Phosphorus substituting for sulfur (site 3 of 4) in rhombohedral WMoS4 (R3m) ((0001)-oriented, in-plane biaxial strain of +1%, 1 of 16 sites doped) was studied in PBE+D3(BJ), where its energy of substitution equals 1.7 eV.
Within DFT-r2SCAN, silicon substituting for arsenic (next to 3 Al and 1 Ga) in trigonal Ga2AlAs2Sb (P3m1) (1/8 substitution) is found to have an energy of substitution of 1.7 eV.